{"formula": "amorphous SiO2 with 4.1 OH per nm²", "case": "Cl atom (in Cl4W; bonded to W; one of 4 alike) of the adsorbed product of the step O-H* + O-WCl5* → (O)2WCl4* + HCl (earlier: WCl6 binds at O-H and loses Cl as HCl), coverage 0.69 per nm²", "xc": "PBEsol ΔSCF on r2SCAN+rVV10 geometries", "remark": "not checked against measurements; one small patch, and a learned potential made the glass; the surface is metastable, as it has a lower form; the product may have lower forms; less sure, as electrons probably drifted into a level that the hole pulls down", "core-level Cl 2p3/2 binding-energy shift (relative to Cl bonded to W in gaseous WCl6) [eV]": -1.04}